With PBEsol, we obtain for a V_Se× center (next to 3 Pt) in PdPtTe2Se2 in P3m1, trigonal (24 atoms per supercell) a mean outward shift of the defect site's first shell of neighbours of 0.068 Å and a largest shift of a host atom of 0.158 Å.
With r2SCAN, we obtain for a V_Zr× center in ordered Hf0.75Zr0.25O2 in P-42m, tetragonal (48 atoms per supercell) a mean outward shift of the defect site's first shell of neighbours of 0.264 Å and a largest shift of a host atom of 1.327 Å.
With PBE+D3(BJ), we obtain for a V_Te× center (site 1 of 3) in ordered Sb2Se0.5Te2.5 in C2/m, monoclinic (30 atoms per supercell) a mean outward shift of the defect site's first shell of neighbours of -0.162 Å and a largest shift of a host atom of 0.259 Å.
Calculations on a V_S× center (site 4 of 5) in ordered Cd0.8Hg0.2S in Cm, monoclinic (30 atoms per supercell) with PBE yield a mean outward shift of the defect site's first shell of neighbours of -0.065 Å and a largest shift of a host atom of 1.444 Å.
Calculations on a V_P× center (next to 6 Nb) in TaNb2P3 in P-6m2, hexagonal (24 atoms per supercell) with PBE yield a mean outward shift of the defect site's first shell of neighbours of 0.013 Å and a largest shift of a host atom of 0.045 Å.
Calculations on a V_W× center in NbWS3Se in P3m1, trigonal (24 atoms per supercell) with PBE+D3(BJ) yield a mean outward shift of the defect site's first shell of neighbours of 0.009 Å and a largest shift of a host atom of 0.128 Å.
Calculations on a V_O× center (site 2 of 4) in Al2SiO5 in Pnnm, orthorhombic (32 atoms per supercell) with r2SCAN (remark: doubtful: the result may have an error that comes from the set-up or the analysis) yield a mean outward shift of the defect site's first shell of neighbours of -0.306 Å.
Calculations on a V_Cd× center in cubic cadmium fluoride (24 atoms per supercell) with PBE yield a mean outward shift of the defect site's first shell of neighbours of 0.215 Å and a largest shift of a host atom of 0.215 Å.
With PBE, we obtain for a neutral Si vacancy in B20 NiSi in P213 (32-atom cell) a mean outward shift of the defect site's first shell of neighbours of 0.072 Å and a largest shift of a host atom of 0.112 Å.
With PBEsol, we obtain for a V_Zn× center in ordered Mg0.5Zn0.5O in R-3m, rhombohedral (28 atoms per supercell) a mean outward shift of the defect site's first shell of neighbours of 0.137 Å and a largest shift of a host atom of 0.141 Å.
Calculations on a V_W× center in Nb2WCN2 in Amm2, orthorhombic (30 atoms per supercell) with PBEsol yield a mean outward shift of the defect site's first shell of neighbours of 0.123 Å and a largest shift of a host atom of 0.144 Å.
With r2SCAN, we obtain for a Ge_Si× center (site 6 of 6) in ordered Si0.5Ge0.5 in P1, triclinic (48 atoms per supercell) a mean outward shift of the defect site's first shell of neighbours of 0.039 Å and a largest shift of a host atom of 0.041 Å.